First-principles data

trigonal Ti4B2N3 (space group P-3m1, #164) by r²SCAN -> net spin moment 0.0 μB per atom
orthorhombic Cd2HgSeS2 (space group Cmc2_1, #36) by r2SCAN+rVV10 -> net spin moment 0.0 μB per atom